Simulation summary

We ran DFT (r2SCAN) on Ag solute at the Σ9 (114)[1-10] STGB in fcc Rh (substituting for Rh, 3.26 solute atoms per nm²) and found that its closest Ag-Ag approach is 2.69 Å, its nearest-neighbor Ag-Rh distance (shortest) is 2.79 Å, its net Bader charge of the Ag solute atom is 0.11 e and its additional expansion perpendicular to the boundary plane vs. the clean boundary is 0.11 Å.